Calculated properties

Q: What does DD-PBE0 on HSE06 geometries give for the In<sub>Hf</sub>–Sc<sub>Hf</sub> center in baddeleyite-type HfO<sub>2</sub> (charge -1, spin 1/2, about C1 symmetry, nucleus: In with 7 O at 2.10 to 2.40 Å, part of the defect, 2.4 Å from the atom with the most spin) (remark: a lower, rearranged state exists; the isotropic part lacks core polarization)?
A: The ¹¹⁵In isotropic hyperfine constant is -143 MHz and the b(¹¹⁵In) (A∥ = a + 2b) is 4.12 MHz.